First-principles data

Compound & Space group & Case & Functional & Remark & Result \\
\hline
Pt2Al3 & P-3m1 & 0.2 at.% excess Al & r2SCAN + transition-state theory with r2SCAN vibrations & this method missed its lab check on diffusion in compounds; a lower path may exist & diffusion activation energy Q of Pt in the c direction at 300 °C (net atomic transport, not tracer) 3.60 eV; base-10 logarithm of the net-transport diffusion coefficient of platinum along [001], as distinct from its tracer value, in cm²/s at 100 °C -50.2; base-10 logarithm of the net-transport diffusion coefficient of platinum along [001], as distinct from its tracer value, in cm²/s at 300 °C -33.3; base-10 logarithm of the net-transport diffusion coefficient of platinum along [001], as distinct from its tracer value, in cm²/s at 400 °C -28.6; D$_{0}$ of Pt for net transport (not tracer), ∥ c 0.02 cm²/s; activation volume for net-transport (non-tracer) diffusion of Pt along the c axis 1.15 atomic volumes \\
PtAl & P213 & stoichiometric crystal & RPBE + transition-state theory with r2SCAN vibrations & the same calculation in r2SCAN missed its lab check on diffusion in compounds; a lower path may exist & local Arrhenius slope at 300 °C, as an activation energy, of the net-transport (not tracer) diffusivity of Pt 3.50 eV; lg D of Pt at 100 °C, mass-transport diffusivity rather than tracer diffusivity, D in cm² s⁻¹ -47.1; lg D of Pt at 300 °C, mass-transport diffusivity rather than tracer diffusivity, D in cm² s⁻¹ -30.6; lg D of Pt at 400 °C, mass-transport diffusivity rather than tracer diffusivity, D in cm² s⁻¹ -26.1 \\
PtAl$_{2}$ (platinum dialuminide) & No. 225 & stoichiometric compound & r2SCAN + transition-state theory with r2SCAN vibrations & this method missed its lab check on diffusion in compounds; a lower path may exist & local Arrhenius slope at 300 °C, as an activation energy, of the net-transport (not tracer) diffusivity of Pt 3.08 eV; lg D of Pt at 100 °C, mass-transport diffusivity rather than tracer diffusivity, D in cm² s⁻¹ -43.2; lg D of Pt at 300 °C, mass-transport diffusivity rather than tracer diffusivity, D in cm² s⁻¹ -28.7; lg D of Pt at 400 °C, mass-transport diffusivity rather than tracer diffusivity, D in cm² s⁻¹ -24.7; pre-exponential term D$_{0}$ of Pt diffusion (net transport, not tracer) 0.02 cm²/s; activation volume describing the pressure dependence of the net-transport, non-tracer diffusivity of Pt -0.23 atomic volumes \\
Pt$_{2}$Si (diplatinum silicide) & No. 139 & 0.2 atomic percent excess silicon & PBEsol + transition-state theory with r2SCAN vibrations & the same calculation in r2SCAN missed its lab check on diffusion in compounds; a lower path may exist & local Arrhenius slope −k$_{B}$ ∂ln D/∂(1/T) at 300 °C for net-transport, non-tracer D of Pt within the basal plane 0.87 eV; log10[D_Pt (cm² s⁻¹)] for net mass transport, not tracer diffusion, at 100 °C, ⊥ c -18.1; log10[D_Pt (cm² s⁻¹)] for net mass transport, not tracer diffusion, at 300 °C, ⊥ c -14.0; log10[D_Pt (cm² s⁻¹)] for net mass transport, not tracer diffusion, at 400 °C, ⊥ c -12.9 \\